Computed values

With r²SCAN+rVV10, we obtain for the (11-20) face of Zn<sub>4</sub>HgS<sub>2</sub>Te<sub>3</sub> (R3m) (4.1 Å film) a theoretical E<sub>g</sub> of 2.60 eV.
With r²SCAN+SOC, we obtain for Cs3K2AgSb2 (R-3m) an electron band mass of 0.21 m₀.
With DFT-HSE06, we obtain for the (100) face of NiPtFe<sub>2</sub> (I4/mmm) (7.3 Å film) an E<sub>vac</sub> − E<sub>F</sub> of 4.43 eV.
Calculations on CdTe (C2) with HSE03 yield a theoretical E<sub>g</sub> of 0.84 eV. As measured, CdTe (F-43m) has a band gap of 1.56 eV (bulk).
Calculations on In<sub>2</sub>CuSe<sub>3</sub>Cl (P1) with RS-DDH yield a theoretical largest gap near E<sub>F</sub> of 1.749 eV and a theoretical occupied-unoccupied gap of 1.749 eV.
Calculations on the (100) face of GaAuSe<sub>2</sub> (Pna2<sub>1</sub>) (10.1 Å film) with DFT (LDA) (remark: doubtful: it includes the strain energy of another functional's geometry) yield a surface energy γ of 0.35 J m-2.
Calculations on Pt at the Ru position (Pt<sub>Ru</sub>) (13-fold site) in Ru<sub>3</sub>MoSi<sub>2</sub> (P4/mmm) (1 in 12) with MACE-MPA-0 (machine-learned potential) yield a substitution energy E<sub>sub</sub> of -0.03 eV.
Calculations on GaAl<sub>2</sub>Zn<sub>3</sub>Ir<sub>6</sub> (Cmmm) with DFT-PBEsol yield a polycrystalline P-wave velocity of 5.110 km s⁻¹, a speed of sound (shear waves, polycrystal) of 2.756 km s⁻¹ and a Debye temperature (elastic) of 385.6 K.
With PET-OMAD-S (machine-learned potential), we obtain for the (001) face of GaAuBa (P2<sub>1</sub>3) (10.4 Å film) a surface energy γ of 0.66 J m-2.
Calculations on Au at the Pb position (Au<sub>Pb</sub>) (site 1 of 6) in Pb<sub>6</sub>SSe<sub>3</sub>Te<sub>2</sub> (Pmm2) (1 in 24) with DFT-r2SCAN yield a unit-cell parameter a of 4.423 angstrom, a unit-cell edge length b of 6.220 angstrom, a c-axis lattice parameter of 13.27 angstrom, an average nearest-neighbor distance at the 6-coordinate dopant site of 3.055 angstrom and a relative variation of the volume per atom of -1.553 %.
With DFT-r2SCAN, we obtain for the (100) surface of MgPb4Se5 (C2/m) (12.2 Å film) an IP of 4.55 eV.
With HSEsol, we obtain for a neutral H interstitial (H<sub>i</sub>) in Ga<sub>7</sub>PdY<sub>2</sub> (P4mm) (30-atom cell) a DOS within ~0.4 eV of E<sub>F</sub> of 0.230 states/eV per atom.
With DFT-HSE06, we obtain for NbVO<sub>4</sub> (I-4m2) a maximum atom-resolved spin moment of 1.661 μ_B.
Calculations on the (10-10) face of Sn<sub>2</sub>In<sub>3</sub>PtY<sub>3</sub> (P-62m) (19.5 Å film) with MACE-MPA-0 (machine-learned potential) yield a surface energy γ of 0.76 J m-2.
Calculations on Al<sub>6</sub>NiCu<sub>5</sub> (P2/m) with DFT-r2SCAN yield an average volume per atom of 12.7 Å³/atom.
With DFT-r2SCAN, we obtain for a neutral Cu interstitial (Cu<sub>i</sub>) in Si<sub>11</sub>C (P-4m2) (48-atom cell, Si-rich) a ΔE<sub>f</sub> of 1.69 eV.